Computed values

| compound | system | functional | remark | shortest Ti-N bond length between adsorbate and surface [Å] | shortest N-Si bond length between adsorbate and surface [Å] | largest Δd(Ti-N) on adsorption [Å] | largest Δd(C-N) on adsorption [Å] | largest Δd(C-H) on adsorption [Å] |
|---|---|---|---|---|---|---|---|---|
| Ti(NMe2)4 adsorbed on bare β-Si3N4(0001) | molecularly adsorbed at 0.67 per nm² | r²SCAN+rVV10 | the surface is metastable, as it has a lower form; at best metastable, as a reacted form is lower in r2SCAN+rVV10 | 2.05 | 1.86 | 0.255 | 0.048 | -0.016 |